Computed values

Compound & Space group & Method & Average volume per atom [Å3/atom] \\
\hline
intermetallic FeCoCuPb & F-43m & PET-OMat-S (machine-learned potential) & 15 \\